DFT results

compound & symmetry & method & remark & highest-frequency Γ mode without LO–TO splitting [cm-1] \\
\hline
Ga2CO & P3m1 & SevenNet-l3i5 (machine-learned potential) & without LO-TO splitting & 642 \\
Na2Au3 & Immm & PBE & without LO-TO splitting & 185 \\
CGe$_4$Si$_5$ & R3m & PET-OMAD-S (machine-learned potential) & without LO-TO splitting & 631 \\
AlGa$_2$In$_2$P$_5$ & Cm & PET-OMAD-S (machine-learned potential) & without LO-TO splitting & 419 \\
Al$_2$GaInSb$_4$ & Cm & PET-OMat-S (machine-learned potential) & without LO-TO splitting & 300 \\
Au2WS4 & P-42m & PBE+D3(BJ) & without LO-TO splitting & 424 \\
lithium indium telluride & P3m1 & PET-OMat-S+D3(BJ) (machine-learned potential) & without LO-TO splitting & 387 \\
Li2ReCl6 & R-3 & MACE-MPA-0+D3(BJ) (machine-learned potential) & without LO-TO splitting & 323 \\